Computed values

We ran r2SCAN meta-GGA on Sc2IrO6 (P42/mnm) and found that its mean free path above which phonons carry half of the heat at 300 K (Boltzmann transport, r²SCAN) is 65.3 nm and its Γ$_{4ph}$/Γ$_{total}$ of heat-carrying phonons at 300 K (r2SCAN, BTE) is 4.3 %.
When C$_{7}$Y$_{4}$ (#14) is calculated with r2SCAN meta-GGA, the mean free path above which phonons carry half of the heat at 300 K (Boltzmann transport, r²SCAN) is 41.4 nm and the Γ$_{4ph}$/Γ$_{total}$ of heat-carrying phonons at 300 K (r2SCAN, BTE) is 6.2 %.
When AgNaO$_{8}$Sc$_{2}$Zn$_{4}$ (#194) is calculated with r2SCAN meta-GGA, the mean free path above which phonons carry half of the heat at 300 K (Boltzmann transport, r²SCAN) is 28.2 nm, the direction-averaged phonon thermal conductivity of the isotopically pure crystal at 300 K from the Boltzmann transport equation with r2SCAN is 11.84 W/m·K and the Γ$_{4ph}$/Γ$_{total}$ of heat-carrying phonons at 300 K (r2SCAN, BTE) is 8.2 %.
We ran r2SCAN meta-GGA on SrZnGaSi5As2 (P3m1) and found that its mean free path above which phonons carry half of the heat at 300 K (Boltzmann transport, r²SCAN) is 24.2 nm and its Γ$_{4ph}$/Γ$_{total}$ of heat-carrying phonons at 300 K (r2SCAN, BTE) is 13.5 %.
We ran r2SCAN meta-GGA on MnGeO4 (Pmmm) and found that its mean free path above which phonons carry half of the heat at 300 K (Boltzmann transport, r²SCAN) is 69.0 nm and its Γ$_{4ph}$/Γ$_{total}$ of heat-carrying phonons at 300 K (r2SCAN, BTE) is 2.9 %.
We ran r2SCAN meta-GGA on MnN$_{2}$Si (#92) and found that its mean free path above which phonons carry half of the heat at 300 K (Boltzmann transport, r²SCAN) is 258.8 nm and its Γ$_{4ph}$/Γ$_{total}$ of heat-carrying phonons at 300 K (r2SCAN, BTE) is 5.5 %.
When HfNiSi (#189) is calculated with r2SCAN meta-GGA, the mean free path above which phonons carry half of the heat at 300 K (Boltzmann transport, r²SCAN) is 31.1 nm and the Γ$_{4ph}$/Γ$_{total}$ of heat-carrying phonons at 300 K (r2SCAN, BTE) is 5.5 %.
When S$_{3}$V (#11) is calculated with r²SCAN+rVV10, the mean free path above which phonons carry half of the heat at 300 K (Boltzmann transport, r²SCAN) is 29.6 nm and the Γ$_{4ph}$/Γ$_{total}$ of heat-carrying phonons at 300 K (r2SCAN, BTE) is 13.2 %.